Simulation summary

Q: What does r2SCAN+rVV10 give for Zn3CuPo4(1 1 1) surface (P-43m, No. 215)?
A: The surface formation energy is 0.54 J/m2.

Task: estimate the HSE06 defect energies in mass action result for aluminum-doped 4H-SiC with a doping concentration of 10^19.65 cm⁻³, annealed at 1200 °C after growth at 2000 °C, an anion share of 0.5 and a hydrogen pressure of 10^−1 bar (remark: hydrogen from H2 or its compound with the anion, whichever gives it the lower chemical potential).
Answer: log10 of the hole concentration in cm⁻³ 18.48, decimal logarithm of the compensation charge density in cm⁻³ 16.52 and μ − μ_sat -0.284 eV

Q: What does r2SCAN give for TiPt2H (I-4m2)?
A: The cell volume per atom is 12.6 Å³/atom.

Q: What does optB86b-vdW give for BiTlCl6 (P312, No. 149)?
A: The cell volume per atom is 29.6 Å³/atom.

Task: estimate the VASP (LDA) result for Ge:P (80 nm, 5×10¹⁹ cm⁻³) on Ge:Al (1×10¹⁶ cm⁻³) annealed for 500 s at 560 °C.
Answer: active dopant concentration at the surface 1.80 10¹⁹ cm⁻³

Task: estimate the r2SCAN+rVV10 result for BiLuO4 (P4/nbm, No. 125).
Answer: cell volume per atom 12.5 Å³/atom

Q: What does r2SCAN give for beta-Lu2Si2O7(1 1 0) surface (against: SiC)?
A: The semilocal IP is 7.37 eV and the E_vac − E_CBM (semilocal DFT) is 2.06 eV.

Q: What does PBE give for CuAu-type CdPd?
A: The calculated density is 10.41 g/cm³, the formation energy ΔE_cp relative to the most competing phases is -109 meV per atom, the cohesive energy (E_coh) is 2.64 eV/atom and the density of states at the Fermi level is 0.25 per eV per atom.

Task: estimate the learned potential, on a structure that it relaxed and DFT didn't result for the (001) surface of VNiPt6 (Pm).
Answer: H adsorption energy from a machine-learned potential (geometry optimized with that potential, not DFT) -0.40 eV, ML-potential ΔE_ads(OH) on the ML-relaxed, not DFT-relaxed, structure 1.13 eV and MLIP-predicted ΔE_H* − ΔE_OH* on a structure relaxed with the MLIP only -1.53 eV

Q: What does r2SCAN give for Bi2CeCaO6 (Pm, No. 6)?
A: The cell volume per atom is 17.7 Å³/atom.

Task: estimate the DFT code (PBE) result for NbN on nitride planes Al·Al·Al·Al·Ga·Al·Ga·Al·Ga·Al on GaN at −2.4% strain, In in channel plane 3 (remark: planes in order from the GaN).
Answer: two-dimensional carrier density n_2D 13.2 10¹²/cm², averaged barrier height φ_avg 1.55 eV, minimum nitride-plane buckling 0.61 Å, 2DEG depth z_2DEG 6.01 Å and subband splitting energy 1.14 eV

Q: What does r2SCAN give for ErCa2H3 (P3m1, No. 156) (remark: 4f levels left out)?
A: The calculated energy gap is 0.00 eV.

Task: estimate the PBEsol+U+V result for CaRhF5 (C2/c) (element: Rh).
Answer: mean Hubbard parameter U from linear-response calculations 6.09 eV, average metal–ligand intersite Hubbard V from linear response 1.86 eV and d-projected weight at the valence-band maximum (VBM) within PBEsol+U+V 38 %

In the lab, Mg0.5Zn0.5O (alloy) shows a band gap of 4.5 eV (film, metastable solid solution).
Q: What does DD-r2SCANH with spin-orbit coupling give for ordered Mg0.5Zn0.5O (P4/mmm, No. 123)?
A: The calculated energy gap is 4.86 eV.

Task: estimate the r2SCAN-D4 geometry with van der Waals radii result for Cd(pyz)2(NbOF5) under −0.5% strain.
Answer: pore-limiting diameter 4.22 Å

Task: estimate the the study of doping limits (r2SCAN+rVV10, against HSE06's band edges) result for LaOI (P4/nmm, No. 129).
Answer: p-type pinning level E_pin − E_VBM -0.34 eV and n-type doping limit (E_CBM − E_F) -0.39 eV